First-principles data

We ran DFT-r2SCAN on Pt₂Cu₃Ag₂ (space group No. 160) and found that its enthalpy of formation is -0.04 eV per atom.
We ran RPA@r²SCAN on Cr₅Sn (space group No. 65) and found that its enthalpy of formation is 0.14 eV per atom.
We ran PBEsol+D3 on Sr₂Ge₃O₈ (space group No. 12) (remark: doubtful: it includes the strain energy of another functional's geometry) and found that its enthalpy of formation is -2.28 eV per atom.
When Rb₃FeH₆ (space group No. 225) is calculated with MACE-MPA-0 (machine-learned potential), the enthalpy of formation is -0.17 eV per atom.
We ran PET-OMAD-S (machine-learned potential) on Sn₂TiS₄Se₂ (space group No. 12) (remark: doubtful: it includes the strain energy of another functional's geometry) and found that its enthalpy of formation is -0.64 eV per atom.
When Mn₄FeRu₃Ni₄Sn₄ (space group No. 215) is calculated with DFT-PBEsol, the enthalpy of formation is -0.05 eV per atom.
We ran DFT-PBEsol on Ga2Al2P3Sb (space group R3m) and found that its enthalpy of formation is -0.31 eV per atom.
When LuScP₂ (space group No. 166) is calculated with OFR2, the enthalpy of formation is -1.65 eV per atom.
We ran mBEEF on Ba2CaScTi2O9 (space group P-3m1) and found that its enthalpy of formation is -3.28 eV per atom.
When Ag₄SrCS (space group No. 187) is calculated with DFT-PBEsol, the enthalpy of formation is 0.50 eV per atom.
We ran DFT-HSE06 on Co3Pt2Ni3 (space group R-3m) (remark: doubtful: the cell isn't fully relaxed) and found that its enthalpy of formation is -0.24 eV per atom.
When Rb₂KHg₃Bi₂ (space group No. 166) is calculated with DFT-r2SCAN, the enthalpy of formation is -0.19 eV per atom.